{"compound": "gaseous SbCl", "system": "name: antimony monochloride", "method": "ωB97X-D3(BJ)", "Sb partial atomic charge (Hirshfeld) [e]": 0.19, "Cl partial atomic charge (Hirshfeld) [e]": -0.19, "Hirshfeld spin on Sb": 1.83, "Hirshfeld spin on Cl": 0.17}